Simulation summary

Crystal	System	Functional	Remark	Result
clean (0001) surface of ruthenium	reaction [C8H18O3P]H* + Ru(EtCp)2 → [C8H18O3P]Ru(EtCp)* + EtCpH (Ru(EtCp)2 = bis(ethylcyclopentadienyl)ruthenium) at a full inhibitor layer of octylphosphonic acid (bound by OctPO3H2 → PC8H18O3* + ½ H2; 5.7 per nm²), less one molecule per cell,, 1.57 nm² periodic slab, gas held at 10 Pa	transition-state theory on r²SCAN+rVV10	not checked against measurements; a higher saddle may lie on the way; a product has no bond to the surface, and might desorb; an inhibitor lifts off the surface, over an unknown barrier; an unconfirmed saddle; the product can fall back, so it assumes a further step that takes 1 s; the reference layer relaxed to a lower form; the separated products may be too high; with estimated vibrations	log10 of the site-normalised net rate (s⁻¹) at 150 °C, parallel reactions not considered -40.9; log10 of the site-normalised net rate (s⁻¹) at 250 °C, parallel reactions not considered -35.5; log10 of the site-normalised net rate (s⁻¹) at 350 °C, parallel reactions not considered -29.4
bare W(110)	reaction HfCp(NMe2)3 → C11H22HfN3* + H* (by C-H scission; HfCp(NMe2)3 = (cyclopentadienyl)tris(dimethylamido)hafnium) at a full inhibitor layer of aniline (bound by aniline → C6H6N* + ½ H2; 2.7 per nm²), less one molecule per cell,, 1.48 nm² cell, gas at 10 Pa	transition-state theory on optB88-vdW//r²SCAN+rVV10	not checked against measurements; an unconfirmed saddle; with estimated vibrations	log10(k_rev/s⁻¹) at 250 °C 3.5; log10 of the fraction of impinging molecules that react at 250 °C -2.8
bare TiN(100) slab	diethylzinc adsorbed on a full inhibitor layer of aniline (bound by aniline → C6H6N* + ½ H2; 4.5 per nm²), less one molecule per cell,, 1.78 nm² of surface per supercell	transition-state theory on optB88-vdW//r²SCAN+rVV10	not checked against measurements; its electronic state is in doubt; with estimated vibrations	Arrhenius activation energy for molecular desorption (250 °C) 0.84 eV; base-10 logarithm of the rate constant for desorption of the intact molecule in s⁻¹ at 150 °C 6.9; base-10 logarithm of the rate constant for desorption of the intact molecule in s⁻¹ at 250 °C 8.9; base-10 logarithm of the rate constant for desorption of the intact molecule in s⁻¹ at 350 °C 10.1
non-crystalline HfO2 with 6.7 surface OH groups per square nanometer	(cyclopentadienyl)tris(dimethylamido)hafnium adsorbed on a full inhibitor layer of 1,2,4-triazole (bound by triazole + OH* → C2H2N3* + H2O; 4.2 per nm²), 1.19 nm² of surface per supercell	ωB97M-V//r²SCAN+rVV10	not checked against measurements; one patch of a glass that a learned potential made	E_ads of the molecule (negative = bound) -1.15 eV